Calculated properties

Formula & Case & Functional & Remark & Result \\
\hline
methylated a-SiO2 slab modeling SiOCH, bearing 2.8 Si-CH3 groups and 1.4 OH groups per nm² & reaction C4H10O3P* + H2O → BuPO3H2 + OH* at a full inhibitor layer of butylphosphonic acid (bound by BuPO3H2 + OH* → PC4H10O3* + H2O; 0.7 per nm²), surface cell area 1.45 nm², p = 10 Pa & transition-state theory on optB88-vdW//r2SCAN+rVV10 & r2SCAN+rVV10 missed its lab check on layers' densities and losses; one patch of a glass that a learned potential made; the adsorbed product is no minimum; the products lie above the transition state; the saddle covers only an earlier part of the step; the slab may have a lower form & log10 of the net turnover frequency in s⁻¹ at 150 °C, neglecting competing reactions -2.1; log10 of the net turnover frequency in s⁻¹ at 250 °C, neglecting competing reactions -1.6; log10 of the net turnover frequency in s⁻¹ at 350 °C, neglecting competing reactions -1.2; log10 of the net turnover frequency in s⁻¹ at 450 °C, neglecting competing reactions -0.9 \\
a-Si3N4 slab terminated by NH2 (4.3 nm⁻²) and NH (4.3 nm⁻²) & reaction N-H* + Hf(NO3)4 → N-Hf(NO3)3* + HNO3 at a full inhibitor layer of acetic acid (bound by AcOH + NH2* → C2H3O2* + NH3; 4.3 per nm²), less one molecule per cell,, surface cell area 1.16 nm², p = 10 Pa & transition-state theory on rev-vdW-DF2//r2SCAN+rVV10 & not checked against measurements; its edge-sharing tetrahedra may be unusually reactive; one patch of a glass that a learned potential made; the slab has a lower form; with estimated vibrations & log10 of the net turnover frequency in s⁻¹ at 150 °C, neglecting competing reactions -5.8; log10 of the net turnover frequency in s⁻¹ at 250 °C, neglecting competing reactions -5.4; log10 of the net turnover frequency in s⁻¹ at 350 °C, neglecting competing reactions -5.0 \\
a-HfO2 slab with 6.7 OH per nm² following the reaction MoF6 → MoF5(ads) + F(ads) (one O migrates from the surface onto Mo during relaxation of the product) & reaction MoOF5* + H2 → MoHOF4* + HF, surface cell area 1.19 nm², p = 10 Pa & transition-state theory on HSE06-D3(BJ)//r2SCAN+rVV10 & not checked against measurements; a higher saddle may lie on the way; an unconfirmed saddle; one patch of a glass that a learned potential made; the precursor's own reaction is doubtful; with estimated vibrations & log10 of the net turnover frequency in s⁻¹ at 150 °C, neglecting competing reactions -14.0; log10 of the net turnover frequency in s⁻¹ at 250 °C, neglecting competing reactions -10.6; log10 of the net turnover frequency in s⁻¹ at 350 °C, neglecting competing reactions -8.2; log10 of the net turnover frequency in s⁻¹ at 450 °C, neglecting competing reactions -6.5 \\
Ru(0001) (clean surface) & reaction CoCp(CO)2 → Co(C5H5)(CO)* + CO* (CoCp(CO)2 = dicarbonyl(cyclopentadienyl)cobalt), surface cell area 1.01 nm², p = 10 Pa & transition-state theory on rev-vdW-DF2//r2SCAN+rVV10 & this method missed its lab check on sticking probabilities; an upper limit; no saddle was found & log10 of the net turnover frequency in s⁻¹ at 150 °C, neglecting competing reactions 4.3; log10 of the net turnover frequency in s⁻¹ at 250 °C, neglecting competing reactions 4.2; log10 of the net turnover frequency in s⁻¹ at 350 °C, neglecting competing reactions 4.2; log10 of the net turnover frequency in s⁻¹ at 450 °C, neglecting competing reactions 4.2 \\